DFT results

r2SCAN+rVV10 gives a Pca2_1 Hf₀.₅Zr₀.₅O₂ (010) slab in vacuum (2 cation layers) (polar axis c, Hf and Zr in alternate planes, in-plane lattice relaxed, with areas as cut, bare) (remark: not checked against measurements; the film left that phase as it relaxed, and what it became depends on the search) an average bond length d_avg of surface O coordinated to 2 metal atoms of 1.96 Å, a ⟨q_Bader⟩ of surface O_2c of -1.20 e, an average bond length d_avg of surface O coordinated to 4 metal atoms of 2.22 Å and a ⟨q_Bader⟩ of surface O_4c of -1.36 e.

r2SCAN+rVV10 gives a Pca2_1 ZrO₂ (001) slab in vacuum (6 cation layers) (polar axis along c, under +3% biaxial strain, 1 OH⁻ adsorbed on the positive surface and 1 H⁺ on the negative surface per 28 Å² cell) (remark: not checked against measurements) a ⟨M–O⟩ bond length of 2-coordinated O at the positive polar (P⁺) termination of 2.06 Å, an average Bader charge of O_2c on the P+ surface of -1.31 e, a ⟨M–O⟩ bond length of 3-coordinated O at the positive polar (P⁺) termination of 2.18 Å, an average Bader charge of O_3c on the P+ surface of -1.27 e, a ⟨M–O⟩ bond length of 4-coordinated O at the positive polar (P⁺) termination of 2.27 Å and an average Bader charge of O_4c on the P+ surface of -1.37 e.

r2SCAN+rVV10 predicts that a Pca2_1 HfO₂ (001) slab in vacuum (6 cation layers) (polar axis along c, under -1.5% biaxial strain, 1 OH⁻ adsorbed on the positive surface and 1 H⁺ on the negative surface per 25 Å² cell) (remark: not checked against measurements) has a ⟨M–O⟩ bond length of 2-coordinated O at the positive polar (P⁺) termination of 1.98 Å, an average Bader charge of O_2c on the P+ surface of -1.28 e, a ⟨M–O⟩ bond length of 4-coordinated O at the positive polar (P⁺) termination of 2.18 Å, an average Bader charge of O_4c on the P+ surface of -1.35 e, a ⟨d(M–OH)⟩ for μ_2-OH on the P+ face of 2.21 Å and an average Bader charge qB of OH bridging 2 cations on the positively polarised face of -0.70 e.